DFT results

Calculations on TbAs(100) with a ZrRu(100) overlayer with r2SCAN+rVV10 yield a work per unit area to separate the interface into two free surfaces of 2.64 J/m², a shortest interatomic distance across the interface of 2.47 Å and a contact potential difference Φ(ZrRu) − Φ(TbAs) of 0.0338 eV. With r2SCAN+rVV10, we obtain for Sr3P2O8(01-15) with a SrZn2As2(10-11) overlayer a work per unit area to separate the interface into two free surfaces of 0.656 J/m², a shortest interatomic distance across the interface of 2.08 Å and an interface dipole Δ of 0.479 eV.